Computed values

AlPN₂ in P6̄m2, lattice fixed to that of AlBN₂ by PBEsol+D3(BJ) -> DOS near EF (about ±0.2 eV) 0.319 states/eV per atom, Fermi-surface average of vF 6.961 10⁵ m/s
La₂AlAs₃ in P6̄m2, external pressure of 2 GPa by revPBE -> DOS near EF (about ±0.2 eV) 0.500 states/eV per atom
WFe₂Al in Fm3̄m by DFT-PBEsol (remark: not the ground state) -> DOS near EF (about ±0.2 eV) 0.787 states/eV per atom, Fermi-surface average of vF 1.902 10⁵ m/s, spin polarisation in the vicinity of the Fermi level 86.88 %, maximum site-projected spin moment 0.504 μB
V₃Sb₂ in R3̄m, (0001) in-plane biaxial strain of +2%, no out-of-plane cell relaxation by DFT-r2SCAN -> DOS near EF (about ±0.2 eV) 0.798 states/eV per atom, strain-induced change in total energy 12.57 meV per atom, mean in-plane normal stress in the tension-positive convention 5.426 GPa
BaNaP₆ in Cm, sheared by +3.38% between the [001] and [010] axes by DFT-PBE -> DOS near EF (about ±0.2 eV) 0.191 states/eV per atom, strain-induced change in total energy 0.872 meV per atom, σ_shear 0.339 GPa
GaSe in F4̄3m by DFT (LDA) -> DOS near EF (about ±0.2 eV) 0.693 states/eV per atom, Fermi-surface average of vF 4.373 10⁵ m/s, ΔE (vs. P6̄m2 phase) 403.9 meV per atom
TaN in P6̄2m, under uniaxial strain of -0.8% in the [0001] direction by RPBE -> DOS near EF (about ±0.2 eV) 0.092 states/eV per atom
InBNSb in R3m by DFT-PBE -> DOS near EF (about ±0.2 eV) 0.137 states/eV per atom, c-axis Drude plasma frequency 1.621 eV, direction-averaged ρλ 51.52 10⁻¹⁶ Ω m², bulk resistivity × MFP, basal plane 40.93 10⁻¹⁶ Ω m²
BaSb2 in P6/mmm by DFT-r2SCAN -> DOS near EF (about ±0.2 eV) 0.559 states/eV per atom, Fermi-surface average of vF 4.558 10⁵ m/s
Ce2Al2GeSi in Imm2, -2% uniaxial strain along [001] by DFT-PBE -> DOS near EF (about ±0.2 eV) 2.237 states/eV per atom, spin polarisation in the vicinity of the Fermi level 78.73 %, maximum site-projected spin moment 0.708 μB, strain-induced change in total energy 3.692 meV per atom, longitudinal stress in uniaxial tension (+) or compression (−) -2.647 GPa
RuPtO₄ in Cmmm, under uniaxial strain of +1% in the [010] direction by DFT-PBE -> DOS near EF (about ±0.2 eV) 0.612 states/eV per atom
HfTiNbN3 in P3m1, -0.8% biaxial strain in the (0001) plane by DFT-PBEsol -> DOS near EF (about ±0.2 eV) 0.398 states/eV per atom, strain-induced change in total energy 2.011 meV per atom, mean in-plane normal stress in the tension-positive convention -3.686 GPa
Li₆CTe in P6̄m2 by SCAN -> DOS near EF (about ±0.2 eV) 0.082 states/eV per atom
Ba2ZrNbO6 in P4/mmm, on the lattice of Sr2ZrNbO6 by LAK -> DOS near EF (about ±0.2 eV) 0.254 states/eV per atom
Mn₆InSb in P6̄m2, spin polarisation off by WC -> DOS near EF (about ±0.2 eV) 2.465 states/eV per atom
HfCoPtSi₂ in Cmme by DFT-PBEsol -> DOS near EF (about ±0.2 eV) 0.519 states/eV per atom, spin polarisation in the vicinity of the Fermi level 5.43 %, maximum site-projected spin moment 0.132 μB